compound	symmetry	system	method	remark	result
Ir	Fm-3m	free-standing 0.67 nm thick (111) film, 3 atomic layers, with 7.8 O atoms/nm² adsorbed in an ordered layer on the top face	PBEsol on rescaled r2SCAN geometries	functionals differ widely on its moments	maximum atomic magnetic moment 0.00 Bohr magnetons
Rh	No. 225	isolated 0.67 nm thick (110) slab, 5 atomic layers thick, top surface covered by an ordered nitrogen overlayer at 9.8 atoms nm⁻²	DFT (r2SCAN)	magnetic here, unlike the bulk, perhaps spuriously; functionals differ widely on its moments	maximum atomic magnetic moment 0.65 Bohr magnetons; algebraically smallest magnetic moment on any atom (largest moment defined as positive) -0.02 Bohr magnetons; summed site magnetic moments Σm_i per 6-atom cell 1.30 Bohr magnetons
BN	No. 194	cleavage along the (10-10) plane, hexagonal layer structure, separated at a 1.44 Å interplanar gap, each half ending in B and N atoms	r2SCAN+rVV10	-	max. atomic magnetic moment (rigid opening displacement δ = 1.4 Å) 0.32 Bohr magnetons; max. atomic magnetic moment (rigid opening displacement δ = 1.9 Å) 0.48 Bohr magnetons; max. atomic magnetic moment (rigid opening displacement δ = 2.6 Å) 0.54 Bohr magnetons; max. atomic magnetic moment (rigid opening displacement δ = 3.6 Å) 0.54 Bohr magnetons; largest site magnetic moment with the two halves moved rigidly far apart 0.55 Bohr magnetons
NbAs	I41md	free-standing 0.44 nm diameter [100] nanowire, 3 atoms per repeat, as NbAs2	DFT (r2SCAN)	magnetic here, unlike the bulk, perhaps spuriously	maximum atomic magnetic moment 0.94 Bohr magnetons; algebraically smallest magnetic moment on any atom (largest moment defined as positive) -0.09 Bohr magnetons; summed site magnetic moments Σm_i per 3-atom cell 0.76 Bohr magnetons
Ru	No. 194	isolated 2.35 nm thick (10-10) slab, 20-atomic-layer slab, Ru-terminated on both sides with an unrelaxed first interlayer spacing of 0.78 Å	RPBE on rescaled r2SCAN geometries	functionals differ widely on its moments	maximum atomic magnetic moment 0.26 Bohr magnetons; algebraically smallest magnetic moment on any atom (largest moment defined as positive) -0.26 Bohr magnetons; summed site magnetic moments Σm_i per 20-atom cell 0.00 Bohr magnetons
CoAl	No. 221	isolated [100] nanowire with a diameter of 1.27 nm, made, 32 atoms per unit cell, composition Al16Co16	DFT (PBEsol)	-	maximum atomic magnetic moment 1.27 Bohr magnetons; algebraically smallest magnetic moment on any atom (largest moment defined as positive) -0.11 Bohr magnetons; summed site magnetic moments Σm_i per 32-atom cell 5.08 Bohr magnetons
RuAl	No. 221	isolated [110] nanowire with a diameter of 0.49 nm, made, 6 atoms per unit cell, composition Al3Ru3	DFT (r2SCAN)	partly reconstructed from the ideal cut; magnetic here, unlike the bulk, perhaps spuriously; functionals differ widely on its moments; its moments gain little, and may vanish with more k-points	maximum atomic magnetic moment 0.60 Bohr magnetons; algebraically smallest magnetic moment on any atom (largest moment defined as positive) -0.37 Bohr magnetons; summed site magnetic moments Σm_i per 6-atom cell 0.52 Bohr magnetons
Si	No. 227	cleavage along the (100) plane, fracture between adjacent planes of atoms initially 1.36 Å apart	DFT (r2SCAN)	-	largest site magnetic moment with the two halves moved rigidly far apart 0.08 Bohr magnetons
Co	No. 225	isolated [100] nanowire with a diameter of 0.73 nm, made, 14-atom repeat unit	RPBE on rescaled PBEsol geometries	-	maximum atomic magnetic moment 1.98 Bohr magnetons; algebraically smallest magnetic moment on any atom (largest moment defined as positive) 1.68 Bohr magnetons; summed site magnetic moments Σm_i per 14-atom cell 25.41 Bohr magnetons
WC	P-6m2	free-standing 0.85 nm diameter [2-1-10] nanowire, 16 atoms per repeat, as W8C8	PBEsol on rescaled r2SCAN geometries	functionals differ widely on its moments; its moments gain little, and may vanish with more k-points	maximum atomic magnetic moment 0.06 Bohr magnetons; algebraically smallest magnetic moment on any atom (largest moment defined as positive) -0.01 Bohr magnetons; summed site magnetic moments Σm_i per 16-atom cell 0.09 Bohr magnetons
PtSi	No. 62	isolated [010] nanowire with a diameter of 0.46 nm, made, 4 atoms per unit cell, composition Pt2Si2	RPBE on rescaled r2SCAN geometries	the relaxation wasn't fully converged; functionals differ widely on its moments; its moments gain little, and may vanish with more k-points	maximum atomic magnetic moment 0.18 Bohr magnetons; algebraically smallest magnetic moment on any atom (largest moment defined as positive) 0.12 Bohr magnetons; summed site magnetic moments Σm_i per 4-atom cell 0.60 Bohr magnetons
CoSi	No. 198	isolated 0.76 nm thick (111) slab, Co-terminated upper face with the next Si layer 0.71 Å below the cut, dissimilar lower face, 12 atomic layers	PBEsol on rescaled r2SCAN geometries	functionals differ widely on its moments	maximum atomic magnetic moment 0.32 Bohr magnetons; algebraically smallest magnetic moment on any atom (largest moment defined as positive) -0.01 Bohr magnetons; summed site magnetic moments Σm_i per 24-atom cell 1.49 Bohr magnetons
MoP	No. 187	isolated 0.8 nm thick (0001) slab, 5 atomic layers thick, Mo-terminated top and bottom, top side covered with 5.5 ordered H adatoms per nm²	DFT (r2SCAN)	magnetic here, unlike the bulk, perhaps spuriously; functionals differ widely on its moments	maximum atomic magnetic moment 0.31 Bohr magnetons; algebraically smallest magnetic moment on any atom (largest moment defined as positive) -0.02 Bohr magnetons; summed site magnetic moments Σm_i per 11-atom cell 1.28 Bohr magnetons
Mo2N	No. 141	isolated [110] nanowire with a diameter of 0.55 nm, made, 12 atoms per unit cell, composition Mo8N4	RPBE on rescaled r2SCAN geometries	partly reconstructed from the ideal cut; functionals differ widely on its moments; its moments gain little, and may vanish with more k-points	maximum atomic magnetic moment 0.00 Bohr magnetons